Calculated properties

| Crystal | Space group | System | Method | Remark | Result |
|---|---|---|---|---|---|
| monoclinic HfO2 | P21/c | Sn–Li complex (Sn_Hf–Li_i), N↑ − N↓ equivalent to 0 μB at q = +1 and 1 μB at q = 0 | DD-r2SCAN | one charge is never the lowest (negative U); such values missed their lab check | vertical photoionization energy for electron emission from charge state 0 2.97 eV |
| the gas-phase abstraction Ni(tmeda)Cl2 + NH2 → Ni(CH3N(CH3)CH2CHN(CH3)CH3)Cl2 + NH3 | - | tmeda: tetramethylethylenediamine | ωB97X-D3(BJ) | - | N-H distance (new bond, second product) 1.01 angstrom; Mayer bond order of the second product's new nitrogen–hydrogen bond 1.00; Hirshfeld charge of the nitrogen atom in the second product -0.33 e |
| SiH3N(CH3)2* → N(CH3)2* + SiH3* step on Si-terminated C54 TiSi2(111) at a CH3CH(CH3)O pre-coverage of 4.4 nm⁻² | - | lateral cell area: 1.36 nm² | rev-vdW-DF2 | this method missed its lab check on clean surfaces' barriers; the layer has a lower arrangement that the search missed; the surface itself rearranges; counts from the reactant's rearranged layer; the top may be too high, as its layer is in a higher form than the reactant's; the search may have missed a lower arrangement of the layer | transition-state energy relative to the gas-phase reactant 2.68 eV |
| one HF molecule on free-standing graphene with a divacancy whose 4 rim atoms are replaced by N | - | - | transition-state theory on RPBE-D3(0) on r2SCAN+rVV10 geometries | not checked against measurements; rough, by a factor of ten or more; no tunnelling | log10 k (through-sheet barrier-crossing rate k in s⁻¹ per opening, from gas at 1 bar, 25 °C) -48.4; log10 k (through-sheet barrier-crossing rate k in s⁻¹ per opening, from gas at 1 bar, 400 °C) -19.0 |
| bulk InSb (F-43m) in which 6.25% of the antimony sites are occupied by sulfur (impurity density 9.0×10²⁰ cm⁻³) | - | ordered neutral dopants, r2SCAN+rVV10 lattice parameters of the pristine host, spin-orbit coupling neglected | r²SCAN | not checked against measurements; the doped cell's gap is inverted | change in energy on doping of the lowest level arising from the conduction band edge splitting -0.353 eV; spectral weight carried by the lowest level arising from the conduction-band-edge splitting 89 %; shift with doping of the next-to-lowest level of the split conduction band minimum (CBM) 1.323 eV; fraction of conduction-band-edge spectral weight in the second lowest of the split levels 7 % |
| normal Si–Si bond plus one extra N atom near the interface of SiO2 with Si0.5Ge0.5(001) pseudomorphically strained to Si | - | distance from interface 1 into the Si0.5Ge0.5: 1.6 Å | HSE | one site in one model; a metastable level; its rebonding leaves an atom further out short of a bond; this method missed its lab check | thermodynamic charge transition level ε(0/-1) referenced to the Si0.5Ge0.5 valence band maximum 0.21 eV |
| α-cristobalite SiO2(101) terminated by 4.9 non-geminal single silanol groups per nm² | - | reaction O-Sb(OEt)2* + H2O + H2O → O-Sb(OH)(OEt)* + EtOH + H2O (co-reactant's ligand exchange; following O-H* + Sb(OEt)3 → O-Sb(OEt)2* + EtOH; the grafted Sb is bonded to one O of the surface), lateral cell area of 1.63 nm² | HSE06-D3(BJ)//r2SCAN+rVV10 | not checked against measurements | co-adsorption energy of both molecules before reaction, negative if bound -1.32 eV; reaction energy from separated reactants to separated products 0.27 eV; energy change from the separated reactants to the separated products, at the energetically preferred site found 0.12 eV; reaction energy excluding product desorption (separated reactants to adsorbed products) -0.51 eV; total desorption energy of the two gaseous products 0.78 eV |
| amorphous InGaZnO4 | - | Ga atom (neighbours O at 1.80, 1.82, 1.86 and 1.89 Å; nearest metal Zn at 2.90 Å; 3.65 Å from the defect) at interstitial H (charge +1; as a hydroxyl; nearest metals Ga at 2.6 Å, In at 2.7 Å, In at 2.7 Å, Ga at 3.0 Å and Zn at 3.4 Å) | LAK on r2SCAN geometries | such values missed their lab check; a learned potential made the glass; includes a lasting rearrangement of the glass | NQCC C_Q for Ga-71 13.6 MHz; ηQ 0.85 |
| reaction Ru(C2H5)Cp(CO)2* → Ru(CH3CH)Cp(CO)2* + H* on Ru(0001) precovered with 5.0 O per nm² | - | lateral cell area: 1.59 nm² | rev-vdW-DF2 | this method missed its lab check on clean surfaces' barriers | activation barrier relative to the adsorbed reactant 0.50 eV |
| amorphous phase of In-Ga-Zn-O with 1:2:1 cation stoichiometry | - | O atom (bonded to 1 In, 1 Ga and 1 Zn at 1.82 to 2.09 Å), melt-quench model no. 6, without defects | r2SCAN with semicore states | such values missed their lab check; a learned potential made the glass | NQCC C_Q for ¹⁷O 4.88 MHz |
| amorphous GaZnO_x (Ga/Zn = 1/5) | - | Zn atom (bonded to 4 O; 3.12 Å from the defect) at an O vacancy (charge 0; the missing O was bonded to 1 Ga and 3 Zn; nearest metals Ga at 1.5 Å, Zn at 1.6 Å, Zn at 2.7 Å, Zn at 2.8 Å and Zn at 3.1 Å) | HSE06 on r2SCAN geometries | such values missed their lab check; a learned potential made the glass | ⁶⁷Zn quadrupolar coupling constant C_Q 19.2 MHz |
| Nb_Mo+Cl_S complex, two substituents on neighbouring sites, in isolated free-standing monolayer 2H-MoS2 | - | - | rev-vdW-DF2 | a lower bound, as the guest's own compounds aren't counted; not checked against measurements | neutral defect formation energy under Mo-rich conditions (Nb referenced to bcc Nb, Cl to Cl2 gas) -2.22 eV; neutral defect formation energy under S-rich conditions (Nb referenced to bcc Nb, Cl to Cl2 gas) -3.55 eV |
| deposition of solid W from gaseous W(CO)6 and O3 by W(CO)6 + 6 O3 → W + 6 CO2 + 6 O2, with all other species gaseous | - | - | RPBE//rev-vdW-DF2 | this method missed its lab check, putting depositions too far uphill | reaction energy without zero-point or thermal corrections -22.83 eV; Gibbs reaction energy at 200 °C, all gases at 1 bar each -25.63 eV; Gibbs reaction energy at 300 °C, all gases at 1 bar each -26.24 eV; Gibbs reaction energy at 400 °C, all gases at 1 bar each -26.84 eV |
| bare ZnO(10-10) in the wurtzite structure | - | ordered monolayer of the thiol C6HF5S (R-SH → RS* + H*, R = pentafluorophenyl, H* on a surface anion), 1-molecule cell, 2.98 molecules/nm² | r2SCAN+rVV10 on rev-vdW-DF2 geometries | this kind of calculation missed its lab check; such changes were mostly too negative | coating-induced vacuum level shift without band bending 0.30 eV |
| reaction AlCpI2* → AlCpI* + I* on Al/Rh-terminated RhAl(110) | - | - | optB88-vdW//rev-vdW-DF2 | the same calculation in rev-vdW-DF2 missed its lab check | transition-state energy relative to the gas-phase reactant -2.85 eV |
| bare Al(111) | - | Cl atom (in Cl4Ta; bonded to Ta; one of 2 alike) of the adsorbed product of the step TaCl5 → TaCl4* + Cl*, coverage 0.91 per nm² | PBEsol ΔSCF on r2SCAN+rVV10 geometries | not checked against measurements; the product may have lower forms | ΔEB(Cl 2p3/2) + Φ(adsorbate-free surface), relative to the average over 5 Cl bonded to Ta in gaseous TaCl5 -3.34 eV |
| AlH(CH3)2* → AlH(CH3)* + CH3* on the (110) face of NiAl, Al/Ni-terminated, with 5.3 CH3 nm⁻² preadsorbed | - | lateral cell area: 0.94 nm² | harmonic transition-state theory on optB88-vdW//rev-vdW-DF2 | the same calculation in rev-vdW-DF2 missed its lab check on clean surfaces' barriers | log10(k1/s⁻¹), forward step, T = 200 °C 6.8; log10(k1/s⁻¹), forward step, T = 300 °C 7.8; log10(k1/s⁻¹), forward step, T = 400 °C 8.5; log₁₀(k_−1/s⁻¹), reverse step, per site with θ = 1 for each reacting adsorbate, T = 300 °C 10.9; decadic logarithm of the reactive sticking coefficient at 300 °C in the absence of blocking by the layer 0.0 |
| GaN | - | P interstitial, charge-neutral, 1 unpaired spin | GGA-PBEsol | from a small supercell, whose images affect the defect strongly | P self-force constant along the softest principal axis 2.7 eV/Å²; middle eigenvalue of the on-site force-constant matrix of P 28.7 eV/Å²; maximum principal value of the onsite force-constant tensor Φii of the phosphorus atom 41.9 eV/Å² |
| elementary step *SiBrCl2 → *SiBrCl + *Cl over Sc/Si-terminated ScSi(010) (lattice parameters ordered c < a < b) | - | - | harmonic transition-state theory on optB88-vdW//rev-vdW-DF2 | the same calculation in rev-vdW-DF2 missed its lab check on barriers; the barrier may be too low, as DFT didn't follow the whole path | log10(k1/s⁻¹), forward step, T = 200 °C 11.7; log10(k1/s⁻¹), forward step, T = 300 °C 11.8; log10(k1/s⁻¹), forward step, T = 400 °C 11.9; log₁₀(k_−1/s⁻¹), reverse step, per site with θ = 1 for each reacting adsorbate, T = 300 °C 0.7 |
| gas-phase ligand-exchange reaction HfH3(CH3O) + AlH3 → HfH4 + AlH2(CH3O) | - | - | CCSD(T)//ωB97X-D3(BJ) | not checked against measurements | ΔrH(298 K) 93.2 kJ/mol |
| Mo(111) with adsorbed BH2I | - | - | rev-vdW-DF2 | some starts fell apart, so it may be short-lived | nearest surface Mo distance from adsorbate I 2.90 angstrom; adsorbate B–H bond length 1.19 angstrom; adsorbate B–I bond length 2.14 angstrom |
| alpha-Al2O3 | R-3c | interstitial Ni, charge +2, spin 1, about S6 symmetry, nucleus: Ni with 6 O at 1.97 Å and 2 Al at 2.24 Å, part of the defect and with the most spin | HSE | not checked against measurements | nuclear quadrupole coupling constant e²qQ/h of ⁶¹Ni -0.46 MHz |
| Si2H6 adsorbed on Ni/Si-terminated NiSi(111) precovered with 0.6 iPr-dad per nm² | - | 1.54 nm² cell, iPr-dad: 1,4-diisopropyl-1,4-diazabutadiene | RPBE//rev-vdW-DF2 | the same calculation in rev-vdW-DF2 missed its lab check on clean surfaces; an adsorbed state may be short-lived | adsorption energy ΔE_ads (exothermic negative) 0.43 eV |
| perovskite BaTiO3:Ca,Zr (6 Ca_Ba + 6 Zr_Ti per 8 f.u.) | - | single quasirandom atomic arrangement, relaxed to σij = 0 | GGA-PBEsol | not checked against measurements; the perovskite cell's tilts and polarity may come from its cation order | E − 0.25 E(perovskite BaTiO3) − 0.75 E(perovskite CaZrO3) 129.7 meV per formula unit |